{"compound": "Ru8PdZn7Sb8", "space_group": "Fm-3m", "method": "r2SCAN+rVV10", "bulk modulus [GPa]": 139}
{"compound": "Li3ScO3", "space_group": "R-3", "method": "r2SCAN+rVV10", "bulk modulus [GPa]": 113}
{"compound": "Pd13Tl2", "space_group": "Fmmm", "method": "r²SCAN", "bulk modulus [GPa]": 157}
{"compound": "VFe5CoPd", "space_group": "P4/mmm", "method": "r²SCAN", "bulk modulus [GPa]": 170}
{"compound": "SrHfN2", "space_group": "Pna21", "method": "r²SCAN", "bulk modulus [GPa]": 100}
{"compound": "La3MnGaSe7", "space_group": "P63", "method": "r2SCAN+rVV10", "bulk modulus [GPa]": 54}
{"compound": "TiSi2O6", "space_group": "Pbcn", "method": "r²SCAN", "bulk modulus [GPa]": 135}
{"compound": "NaCa4GaAs2Te3", "space_group": "P21/c", "method": "r2SCAN+rVV10", "bulk modulus [GPa]": 43}
{"compound": "Ba2TmCu3O6", "space_group": "P4/mmm", "method": "r²SCAN", "bulk modulus [GPa]": 106}
{"compound": "RbCa2AsI2", "space_group": "P-3m1", "method": "r2SCAN+rVV10", "bulk modulus [GPa]": 28}
{"compound": "AlV2O4", "space_group": "P21/m", "method": "r²SCAN", "bulk modulus [GPa]": 192}
{"compound": "La3Si4", "space_group": "Immm", "method": "r²SCAN", "bulk modulus [GPa]": 78}
{"compound": "Hf5Zr3N2", "space_group": "Ibam", "method": "r²SCAN", "bulk modulus [GPa]": 133}
{"compound": "Sc2GeS", "space_group": "R-3m", "method": "r²SCAN", "bulk modulus [GPa]": 86}
{"compound": "Co2N", "space_group": "Pnnm", "method": "r²SCAN", "bulk modulus [GPa]": 199}
{"compound": "CsGaRhRuO6", "space_group": "C2221", "method": "r2SCAN+rVV10", "bulk modulus [GPa]": 61}
{"compound": "InOCl", "space_group": "R3m", "method": "r2SCAN+rVV10", "bulk modulus [GPa]": 57}
{"compound": "AlZr3GeSiSe3", "space_group": "P-4m2", "method": "r²SCAN", "bulk modulus [GPa]": 112}
{"compound": "K5Au3Hf4O12", "space_group": "P-62m", "method": "r²SCAN", "bulk modulus [GPa]": 93}
{"compound": "CeTh3O8", "space_group": "I-43m", "method": "r²SCAN", "bulk modulus [GPa]": 197}
{"compound": "Pt14CuGe", "space_group": "R3m", "method": "PBEsol", "bulk modulus [GPa]": 269}
{"compound": "AcInO3", "space_group": "P63cm", "method": "r²SCAN", "bulk modulus [GPa]": 128}
{"compound": "La3SnN", "space_group": "R-3m", "method": "r²SCAN", "bulk modulus [GPa]": 60}
{"compound": "GeSbO3(AsO4)", "space_group": "P-1", "method": "r2SCAN+rVV10", "bulk modulus [GPa]": 64}